DFT results

We ran r²SCAN+rVV10 on the (0001) surface of ScInSe2 (space group P63/mmc) and found that its surface energy is 0.2 J/m2.